Crystal & System & Functional & Remark & Transition level above valence band (+1/0) [eV] & Transition level below conduction band (+1/0) [eV] \\
\hline
monoclinic hafnium oxide & Ta atom occupying a Hf lattice site next to H in an interstitial position, net spin 1 μB at charge +1 and 0 μB at charge 0, in a metastable form at charge +1 & HISS & one charge is never the lowest (negative U); this method missed its lab check & 3.68 & 2.90 \\